Simulation summary

At the DFT-PBE level, a two-dimensional crystal of germanium selenide shows a CBM depth below vacuum of 3.4 eV.